Calculations on gaseous Sc(OMe) (name: methoxoscandium) with B2GP-PLYP-D3(BJ)//ωB97X-D3(BJ) (remark: spin-contaminated) yield a ΔE_elec(triplet − singlet) of 0.45 eV.
Calculations on an O atom (bonded to 4 In; 3.89 Å from the defect) at interstitial H (charge +1; as a hydroxyl; nearest metals In at 2.6 Å, In at 2.6 Å, In at 2.7 Å, In at 3.1 Å and In at 3.3 Å) in In2O3 (amorphous) with DFT (r2SCAN) (remark: not checked against measurements; a learned potential made the glass; without the cell's charged background, about 0.2 eV higher per unit of positive charge; with the core hole its sign may differ) yield an O 1s binding energy shift without final-state effects, relative to the O average in the defect-free film of 0.93 eV and an O 1s binding energy shift in the initial-state approximation, relative to the same atom without the defect of 0.11 eV.
With rev-vdW-DF2//r2SCAN+rVV10, we obtain for the reaction O-[C3H9Si]* + Hf(NMe2)4 → O-Hf(NMe2)3* + [C3H9Si]NMe2 (Hf(NMe2)4 = tetrakis(dimethylamido)hafnium) at a full inhibitor layer of chlorotrimethylsilane (bound by SiMe3Cl + H* → SiC3H9* + HCl; 2.5 per nm²), less one molecule per cell, on a-HfO2 (6.7 OH/nm²) (1.19 nm² cell) (remark: not checked against measurements; from a constrained structure, not a true saddle; one patch of a glass that a learned potential made; other bonds change too) an apparent activation energy relative to the separated reactants of 0.03 eV and an energy barrier with respect to the adsorbed state of 0.95 eV.
Calculations on wurtzite AlN with Be on 4.17% of the cation sites and O on 4.17% of the anion sites (stress-free, one quasi-random Al46Be2N46O2 cell, single domain) with DFT (LDA) (remark: not checked against measurements) yield an elastic stiffness coefficient c11 (Voigt notation) of 379 GPa, an elastic stiffness coefficient c12 (Voigt notation) of 135 GPa, an elastic stiffness coefficient c13 (Voigt notation) of 109 GPa, an elastic stiffness coefficient c33 (Voigt notation) of 365 GPa and an elastic stiffness coefficient c44 (Voigt notation) of 113 GPa.
With r2SCAN+rVV10, we obtain for the reaction [C6H5N]H* + Ta(NMe2)5 → [C6H5N]Ta(NMe2)4* + HNMe2 (Ta(NMe2)5 = pentakis(dimethylamido)tantalum) at a full inhibitor layer of aniline (bound by aniline → C6H6N* + ½ H2; 1.9 per nm²) on pristine Ru(0001) (1.57 nm² cell) a Bader partial charge on the reacting H atom in the transition-state structure of 0.48 e and a Bader partial charge on the reacting Ta atom in the transition-state structure of 2.72 e.
Calculations on the gas-phase dissociative electron attachment e⁻ + BMe(OH)2 → B(OH)2⁻ + CH3 with ωB97M-V//ωB97X-D3(BJ) (remark: not checked against measurements) yield an Eth (thermochemical, 0 K) of 4.00 eV.
With a collision-limit estimate on ωB97M(2)//PBE0-D3(BJ), we obtain for the gas-phase reaction [Cd(NMe2)2]2 → 2 Cd(NMe2)2 (remark: not checked against measurements) a log10 of an upper bound on the high-pressure rate constant in s⁻¹ at 200 °C of 4.2, a log10 of an upper bound on the high-pressure rate constant in s⁻¹ at 300 °C of 6.9 and a log10 of an upper bound on the high-pressure rate constant in s⁻¹ at 400 °C of 8.7.
With r2SCAN on r2SCAN+rVV10 geometries, we obtain for one Ne atom in amorphous HfSiO4 (at one cell's lowest site, centred 3.04 Å from the nearest atom of the undisturbed glass, closest contact Ne to O 3.05 Å) (remark: not checked against measurements; a learned potential made the glass) an incorporation energy relative to the isolated gas species (negative if bound) of -0.07 eV.